gaseous [AlCl2(SH)]2 | PBE0-D3(BJ) | interatomic distance between the central aluminum atom and the chlorine atom of the ligand 2.095 Å | interatomic distance between the central aluminum atom and the sulfur atom of the ligand 2.341 Å | q_IAO of the central Al 0.85 e | net Bader charge on the Al center 2.39 e | central atom–central atom distance 3.107 Å
dissociative electron ionization of gaseous RuH₂(CO)₃ to CO, rearranged RuH₂(CO)₂⁺ and 2e⁻ | ωB97M-V//ωB97X-D3(BJ) (remark: not checked against measurements; unsure, as CCSD(T) disagrees) | thermochemical threshold at 0 K 9.43 eV
the gas-phase oxidative addition Ir(acac)(CO) + SiH2Cl2 → Ir(SiH2Cl)(acac)Cl(CO), acac: acetylacetonate | PW6B95-D3(BJ)//ωB97X-D3(BJ) (remark: the same calculation in ωB97M-V missed its lab check on transition metals' reaction enthalpies) | ΔH of reaction at 298 K -188.6 kJ/mol
InGaZnO₄ (P2/m), pair made of a H interstitial defect and a F interstitial defect, ordered cation arrangement, net magnetization 2 μB (q = +2), 1 μB (q = +1) | DD-r²SCAN (remark: the same atoms are lower as another defect; such values missed their lab check) | accepting-mode phonon energy ħΩ for charge state +2, along the +2/+1 configuration coordinate 29 meV | Franck–Condon relaxation energy in charge state +1 after a vertical transition from charge state +2 1.31 eV | dimensionless Huang–Rhys coupling constant S for the defect relaxing in charge state +1 from its charge +2 geometry 39 | accepting-mode phonon energy ħΩ for charge state +1, along the +2/+1 configuration coordinate 30 meV | emission FWHM at 0 K for electron capture in charge state +2 0.51 eV